First-principles data

formula, space group, method, result, measured
PaF₅, I4/m, r2SCAN+rVV10, average Bader charge of Pa 3.30 e; average Bader charge of F -0.66 e, -
MgSnBr4, P2/m, hybrid DFT (HSE06), "computed smallest direct band-gap energy E_g,dir 3.79 eV; computed energy gap including spin-orbit interaction 3.04 eV; computed minimum direct band gap with spin-orbit coupling 3.69 eV", -
Al₂Zn₂Ti₃, Cmmm, DFT (r2SCAN), logarithmic derivative of the magnetic moment with respect to volume 2.51; bulk modulus under hydrostatic loading 118 GPa, -
In₂CaSe₄, I422, r2SCAN+rVV10 shifted to the HSE06 gap, static index of refraction (electronic only) 2.63; high-frequency dielectric constant 6.92; refractive index at 589 nm 2.89; optical anisotropy Δn in the long-wavelength limit 0.238; Δn(589 nm) 0.324; direct absorption edge (α = 1 μm⁻¹) 2.57 eV, -
C₁₁H₁₆N₂O₂SiW, P1̄, r2SCAN+rVV10, convex hull distance ΔE_hull 343 meV/atom; cohesive energy per atom 4.72 eV per atom; density ρ 2.06 g cm⁻³; E_form (SOC) -0.156 eV per atom, -
CdCl2·2H2O, C2/m, r2SCAN+rVV10 shifted to the HSE06 gap, refractive index for 589 nm light polarised parallel to the b-axis 1.64; refractive index at 589 nm for light polarized at 40° to a 1.67; 589 nm refractive index for polarization 47° off the c-axis 1.74, -
KNdSiS4, P21, r2SCAN+rVV10 shifted to the HSE06 gap, static index of refraction (electronic only) 2.17; high-frequency dielectric constant 4.70; refractive index at 589 nm 2.25; optical anisotropy Δn in the long-wavelength limit 0.072; Δn(589 nm) 0.086; V_d 20, -
Nb₃LiO₈, Cm, DFT (r2SCAN), shear elastic modulus 49.2 GPa; elastic modulus 130 GPa; Poisson ratio 0.33; density ρ 4.30 g cm⁻³; bulk modulus under hydrostatic loading 120 GPa; universal elastic anisotropy index 1.2, -
PtSn5Se4, I4/mmm, r2SCAN+rVV10, hyperbolic spectral bandwidth Δ(ħω) 0.00 eV; average interband contribution to Im(ε) in the 800–2500 nm range 33, -
CaLa2Mg9, R-3m, DFT (r2SCAN), g(E_F) 0.74 per eV per atom, -
Ti3Ni2Ir2, C2/m, DFT (r2SCAN), NN Ti–Ni separation 2.43 Å; NN Ti–Ir separation 2.58 Å, -
TiK₂TeS₂, Cmcm, r2SCAN+rVV10, electron effective mass 0.93 m0, -
PrRhO3, Pnma, r2SCAN shifted to the HSE06 gap, static index of refraction (electronic only) 2.68; high-frequency dielectric constant 7.19; refractive index at 589 nm 3.01; optical anisotropy Δn in the long-wavelength limit 0.099; Δn(589 nm) 0.158; direct absorption edge (α = 1 μm⁻¹) 2.46 eV, -
Sm₂CeRb₂Se₆, C2/m, r2SCAN+rVV10, "hole effective mass along the a axis 0.96 m0; b-axis hole mass m_h,b 1.1 m0; out-of-plane hole effective mass (⊥ ab) 9.9 m0", -
GaMoVC, P6̄m2, DFT (r2SCAN), "ω_p 3.96 eV; root-mean-square Fermi velocity 4.13 ×10⁵ m/s; ρλ 13.8 ×10⁻¹⁶ Ω m²; ω_p,min 1.51 eV; maximum plasma frequency 4.73 eV; resistivity–mean free path product along the best axis 9.80 ×10⁻¹⁶ Ω m²", -
In₆PdRh₅, Cmmm, DFT (r2SCAN), hyperbolic spectral bandwidth Δ(ħω) 0.00 eV; average interband contribution to Im(ε) in the 800–2500 nm range 19, -
Bi2O3, Pbcn, hybrid DFT (HSE06), computed band-gap energy 2.97 eV, Bi2O3 (phase not stated): band gap 2.8 eV (n-type electrode)
RbBaMnS4, P21/m, hybrid DFT (HSE06), computed band-gap energy 1.25 eV, -
SnVNb₂, Ama2, DFT (r2SCAN), volume per atom 17.8 A^3/atom, -
Sn₂VTa₅, P4̄m2, DFT (r2SCAN), largest local spin moment inside an integration sphere 1.32 Bohr magnetons, -
Ti₃S₄, P6₃/m, DFT (r2SCAN), imaginary part of the interband dielectric function at 3 eV 4.8; imaginary part of the interband dielectric function at 5 eV 6.7, -
Ni₉CrHf₂, P4/mmm, DFT (r2SCAN), magnetic moment per atom 0.21 μ_B/atom, -
MnNiO₂F₂, P2/c, r2SCAN+U, K/μ 2.02; longitudinal acoustic velocity 7.15 km s⁻¹; shear wave velocity 3.91 km s⁻¹; mean sound velocity v_m 4.36 km s⁻¹; Debye temperature 600 K; minimum lattice contribution to the thermal conductivity 1.8 W m-1 K-1, -
B2 RuV, -, DFT (r2SCAN), second-order elastic constant C11 376 GPa; second-order elastic constant C12 187 GPa; second-order elastic constant C44 103 GPa, -